DFT results

bare Cu(111), reaction C4H10N* → C4H9* + HN* at a full inhibitor layer of butylamine (bound by BuNH2 → C4H10N* + ½ H2; 6.1 per nm²), 1.48 nm² cell by r2SCAN+rVV10 → N–C separation at the saddle point for the bond that breaks 2.20 Å, TS imaginary frequency (lower bound) 379 cm^-1
bilayer of GaSe-type Ga2SSe (Se-Ga-Ga-S from the bottom) on H-MoTe2 sliding from AbA BaaB to AbA CbbC stacking, stacking notation starts at the bottom, capitals mark anions, common in-plane lattice imposed on the layers by r2SCAN+rVV10 (remark: not checked against measurements) → interlayer binding energy (in AbA BaaB stacking) 18.15 meV/Å², sliding barrier (out of AbA BaaB stacking) 21.76 meV per unit cell, sliding barrier per area (out of AbA BaaB stacking) 1.939 meV/Å², sliding barrier (out of AbA CbbC stacking) 6.17 meV per unit cell